monocation [Ga(H2PO4)2(H2O)4]⁺ in water solution, octahedral, singlet, ligand bound by 2 phosphoryl O, protonated at phosphoryl O ×4; ligand, in any protonation state: phosphate / B3LYP-D4/C-PCM with no outer waters / highest harmonic wavenumber: 3790 cm-1
aqueous [Fe(C2O4)(H2O)4]⁺, octahedral, sextet, ligand bound by 2 carboxyl O; ligand, in any protonation state: oxalate / B3LYP-D4/C-PCM with no outer waters / highest harmonic wavenumber: 3811 cm-1